DFT results

With r2SCAN meta-GGA, we obtain for O-site N complexed with Hf-site Ba (NO–BaHf) in monoclinic hafnium(IV) oxide (charge state +3, at the O site coordinated by 3 Hf at 2.04–2.14 Å) a Bader atomic charge at a single O site (distance to defect centre: 3.3 Å) of -1.34 e, a Bader atomic charge at a single O site (distance to defect centre: 3.7 Å) of -1.32 e, a mean Bader charge on 2 Hf atoms at 3.7 Å from the defect centre of 2.60 e, a mean Bader charge on 2 O atoms at 4.2 Å from the defect centre of -1.27 e, a Bader atomic charge at a single O site (distance to defect centre: 4.6 Å) of -1.33 e and a Bader atomic charge at a single O site (distance to defect centre: 5.4 Å) of -1.32 e.